Calculated properties

| Crystal | Case | Functional | Remark | log10 of the forward rate constant from the adsorbed state (s⁻¹) at 250 °C |
|---|---|---|---|---|
| amorphous Si3N4 with 4.3 NH2 and 4.3 NH per nm² | reaction [C5H7O2]* + RuCpEt(CO)2 → [C5H7O2]Ru(C5H5)Et(CO)* + CO (RuCpEt(CO)2 = dicarbonyl(cyclopentadienyl)(ethyl)ruthenium) at a full inhibitor layer of acetylacetone (enol) (bound by Hacac + NH2* → C5H7O2* + NH3; 3.4 per nm²), less one molecule per cell,, 1.16 nm² cell, gas at 10 Pa | transition-state theory on optB88-vdW//r2SCAN+rVV10 | not checked against measurements; an unconfirmed saddle; its edge-sharing tetrahedra may be unusually reactive; one patch of a glass that a learned potential made; the slab has a lower form; with estimated vibrations | -12.2 |
| clean W(110) surface | reaction HfCp(NMe2)3 → C11H22HfN3* + H* (by C-H scission; HfCp(NMe2)3 = (cyclopentadienyl)tris(dimethylamido)hafnium) at a full inhibitor layer of hexanethiol (bound by HexSH → C6H13S* + ½ H2; 6.1 per nm²), at a gas pressure of 10 Pa, in a 1.48 nm² simulation cell | transition-state theory on optB88-vdW//r2SCAN+rVV10 | not checked against measurements; from a constrained structure, not a true saddle; other bonds change too; the inhibitors move aside, over an unknown barrier; with estimated vibrations | -110.1 |
| methylated amorphous SiO2 as a model for SiOCH, with 2.8 Si–CH3 nm⁻² and 1.4 OH nm⁻² | reaction O-H* + Ru(EtCp)(NC4H4) → O-Ru(NC4H4)* + EtCpH (Ru(EtCp)(NC4H4) = (ethylcyclopentadienyl)(pyrrolyl)ruthenium), at a gas pressure of 10 Pa, in a 1.45 nm² simulation cell | transition-state theory on rev-vdW-DF2//r2SCAN+rVV10 | this method missed its lab check on sticking probabilities; a lower path may exist; one patch of a glass that a learned potential made; the slab may have a lower form; with estimated vibrations | -10.1 |
| clean Ru(0001) surface | reaction Hf(OtBu)4 → Hf(OtBu)3* + OtBu* (Hf(OtBu)4 = tetrakis(tert-butoxo)hafnium) at a full inhibitor layer of pyridine (bound by pyridine → pyridine*; 2.5 per nm²), at a gas pressure of 10 Pa, in a 1.57 nm² simulation cell | transition-state theory on optB88-vdW//r2SCAN+rVV10 | not checked against measurements; the inhibitors move aside, over an unknown barrier; with estimated vibrations | -9.6 |